Calculated properties

harmonic transition-state theory on optB88-vdW//rev-vdW-DF2 predicts that the reaction HCOOH* + O* → HCOO* + OH* on Ru(0001) precovered with 9.8 O per nm² (1.02 nm² cell) (remark: the same calculation in rev-vdW-DF2 missed its lab check on clean surfaces' barriers; the saddle is mainly another motion than the bond's breaking; may be too fast, as any rise to the separated fragments isn't counted) has a log10 of the backward rate constant in s⁻¹ (300 °C, per site at unit coverages) of 5.3.